Simulation summary

[r2SCAN] B1 Hf1 N4 Ti4 [I4/m]: E_form = -1.66 eV/atom